DFT results

* low-cristobalite SiO2(101) (single-silanol coverage: 4.9 nm⁻²), band of the antisymmetric deformation of CH3 bonded to C (4 modes per cell) at the reacting site after the step O-H* + Ru(EtCp)(dmpd) → O-Ru(dmpd)* + EtCpH (dmpd = 2,4-dimethylpentadienyl), supercell cross-section 1.6 nm²: DFT-PBEsol (remark: not checked against measurements; the product may have lower forms) per-cell infrared absorption intensity for light polarized normal to the surface 9.7 km/mol